Zn6Ag3Au2, (001) film, about 10 Å thick (on the ordered crystal's own axes), with Pt for the outermost Au; PBEsol; mean NN distance: 2.535 Å; thickness between the outermost atoms: 7.740 Å; nearest-neighbour separation between a substitutional atom and the host film: 2.431 Å
WTa3, (110) film, about 9 Å thick, with V for the outermost W; PBEsol; mean NN distance: 2.678 Å; thickness between the outermost atoms: 6.770 Å; nearest-neighbour separation between a substitutional atom and the host film: 2.618 Å
CaKSbI6(11-20) surface (P312), 15.7 Å film; HSE06; mean NN distance: 3.029 Å; film thickness measured between the outermost atomic centers: 14.93 Å; separation of the closest pair of atoms: 2.810 Å
GaPtBa(1 0 0) surface (P4/nmm), 9.3 Å film; r2SCAN; mean NN distance: 2.794 Å; film thickness measured between the outermost atomic centers: 7.229 Å; separation of the closest pair of atoms: 2.494 Å
Ag2PdF5(1 0 0) surface (C2/c), 10.0 Å film; PBEsol; mean NN distance: 2.079 Å; film thickness measured between the outermost atomic centers: 7.889 Å; separation of the closest pair of atoms: 1.954 Å
CoCl3 (R-3), sheet, 1 layer; r2SCAN+rVV10; mean NN distance: 2.237 Å; thickness between the outermost atoms: 2.534 Å; a: 5.713 Å
GaCoRuTa(1 1 0) surface (F-43m), 4.3 Å film; PBEsol; mean NN distance: 2.433 Å; film thickness measured between the outermost atomic centers: 2.417 Å; separation of the closest pair of atoms: 2.366 Å
Pt3Ni5 (P4/mmm), (110) surface, 9.4 Å film; PBEsol; mean NN distance: 2.464 Å; film thickness measured between the outermost atomic centers: 7.550 Å; separation of the closest pair of atoms: 2.351 Å
Ga3BN3P (P3m1), (11-20) surface, 4.8 Å film; HSE06; mean NN distance: 1.774 Å; film thickness measured between the outermost atomic centers: 3.595 Å; separation of the closest pair of atoms: 1.396 Å
LuLi2KSb2(11-20) surface (P-3m1), 9.2 Å film; HSE06; mean NN distance: 2.869 Å; film thickness measured between the outermost atomic centers: 7.681 Å; separation of the closest pair of atoms: 2.672 Å
Hf3S4Se2 (P31m), sheet, 3 layers; HSE06+D3; mean NN distance: 2.559 Å; thickness between the outermost atoms: 15.26 Å; average spacing between neighboring layers: 6.126 Å
Sc2YN(11-20) surface (R-3m), 9.7 Å film; r2SCAN; mean NN distance: 2.433 Å; film thickness measured between the outermost atomic centers: 8.746 Å; separation of the closest pair of atoms: 2.029 Å
InAg3La3(0 1 0) surface (P-1), 11.2 Å film; r2SCAN; mean NN distance: 2.952 Å; film thickness measured between the outermost atomic centers: 8.919 Å; separation of the closest pair of atoms: 2.714 Å
Al3CuSc2YGe2(0 1 0) surface (Amm2), 17.7 Å film; r2SCAN; mean NN distance: 2.638 Å; film thickness measured between the outermost atomic centers: 16.38 Å; separation of the closest pair of atoms: 2.509 Å
Ga4YbMg(11-20) surface (P-6m2), 6.5 Å film; r2SCAN; mean NN distance: 2.743 Å; film thickness measured between the outermost atomic centers: 4.786 Å; separation of the closest pair of atoms: 2.528 Å
Cr2FeSe4(0 1 0) surface (C2/m), 3.6 Å film; r2SCAN; mean NN distance: 2.439 Å; film thickness measured between the outermost atomic centers: 2.595 Å; separation of the closest pair of atoms: 2.433 Å
ScGe2 (scandium digermanide) (Cmcm), (0 0 1) surface plane, 9.4 Å film; r2SCAN; mean NN distance: 2.623 Å; film thickness measured between the outermost atomic centers: 7.932 Å; separation of the closest pair of atoms: 2.447 Å
Zr4TiIn5 (P4/mmm), (110) surface, 6.5 Å film; r2SCAN; mean NN distance: 3.057 Å; film thickness measured between the outermost atomic centers: 4.676 Å; separation of the closest pair of atoms: 2.871 Å
BiCuBa(11-20) surface (P-6m2), 9.3 Å film; r2SCAN; mean NN distance: 2.850 Å; film thickness measured between the outermost atomic centers: 7.190 Å; separation of the closest pair of atoms: 2.558 Å
ScKSe2(11-20) surface (R3m), 9.8 Å film; HSE06; mean NN distance: 2.764 Å; film thickness measured between the outermost atomic centers: 9.019 Å; separation of the closest pair of atoms: 2.542 Å
GaYI4 (C2/m), sheet, 2 layers; r2SCAN+rVV10; mean NN distance: 3.044 Å; thickness between the outermost atoms: 10.35 Å; average spacing between neighboring layers: 6.856 Å
BiZnCu (Cmcm), sheet, 1 layer; r2SCAN+D3(BJ); mean NN distance: 2.634 Å; thickness between the outermost atoms: 6.479 Å
Ag2Cu3 (I4/mmm), (101) surface, 8.2 Å film; r2SCAN; mean NN distance: 2.508 Å; film thickness measured between the outermost atomic centers: 7.190 Å; separation of the closest pair of atoms: 2.420 Å
Ta6VFe (I4/mmm), (100) surface, 11.2 Å film; r2SCAN; mean NN distance: 2.650 Å; film thickness measured between the outermost atomic centers: 8.878 Å; separation of the closest pair of atoms: 2.479 Å
AuNiPd2(11-20) surface (R-3m), 4.1 Å film; r2SCAN; mean NN distance: 2.561 Å; film thickness measured between the outermost atomic centers: 2.905 Å; separation of the closest pair of atoms: 2.238 Å
BaSr4Ca8 (C2/m), (110) surface, 15.5 Å film; PBEsol; mean NN distance: 3.865 Å; film thickness measured between the outermost atomic centers: 14.73 Å; separation of the closest pair of atoms: 3.750 Å
ZnHgMgS3(0 1 0) surface (Imm2), 6.0 Å film; HSE06; mean NN distance: 2.387 Å; film thickness measured between the outermost atomic centers: 4.359 Å; separation of the closest pair of atoms: 2.299 Å
Mo5W2(1 0 1) surface (I4/mmm), 9.3 Å film; r2SCAN; mean NN distance: 2.615 Å; film thickness measured between the outermost atomic centers: 8.464 Å; separation of the closest pair of atoms: 2.558 Å
Al5Ni4Ti(1 1 0) surface (P4/mmm), 8.1 Å film; r2SCAN; mean NN distance: 2.453 Å; film thickness measured between the outermost atomic centers: 6.286 Å; separation of the closest pair of atoms: 2.356 Å
VB3 (R-3m), (11-20) surface, 4.4 Å film; r2SCAN; mean NN distance: 1.808 Å; film thickness measured between the outermost atomic centers: 3.016 Å; separation of the closest pair of atoms: 1.641 Å
SrPd2Si2, (100) film, about 8 Å thick, with Pt for the outermost Pd; PBEsol; mean NN distance: 2.539 Å; thickness between the outermost atoms: 6.841 Å; nearest-neighbour separation between a substitutional atom and the host film: 2.361 Å
Si2Te (Cmcm), sheet, 3 layers; r2SCAN+rVV10; mean NN distance: 2.417 Å; thickness between the outermost atoms: 27.57 Å; average spacing between neighboring layers: 10.17 Å